- antimony trisulfide in R-3m, rhombohedral: PBE+D3(BJ) calculated min. direct gap 0.203 eV; vs lab value: Sb2S3 (Pnma): smallest direct gap = 1.72 eV (single crystal, optical absorption)
- ordered In0.5Ga0.5S0.5Se0.5, sheet, +1% uniaxial strain along a shortest lattice vector: LDA (VWN) calculated min. direct gap 1.135 eV
- platinum disulfide, sheet: HSE calculated min. direct gap 2.738 eV
- barium titanate in Pm-3m, cubic, on the lattice of SrTiO3: WC calculated min. direct gap 1.928 eV; vs lab value: unstrained BaTiO3 (Pm-3m): band gap = 3.41 eV (thermal gap from high-temperature equilibrium conductivity (above 600 C), conductivity minimum vs PO2)